Q: What does r2SCAN meta-GGA give for Pd substituting for Cu (site 1 of 2) in AgCu6In in P-6m2 (1 in 18) (remark: doubtful)?
A: The substitution energy is -0.58 eV.

Q: What does r2SCAN meta-GGA give for the point defect Fe_Sb in tetradymite-type Sb2SeTe2 in R-3m (1 out of 14) (remark: doubtful: it includes the strain energy of another functional's geometry)?
A: The substitution energy is 0.40 eV.

Task: estimate the SevenNet-l3i5 (machine-learned potential) result for the point defect Zr_Hf (site 2 of 2) in hexagonal Hf4GaSnN2 (hafnium gallium tin nitride) in P-6m2 (1 out of 16).
Answer: substitution energy -0.05 eV

Task: estimate the HSE06 hybrid DFT result for Rh substituting for Si in beta-Y2Si2O7 in C2/m (1 in 6).
Answer: substitution energy 9.21 eV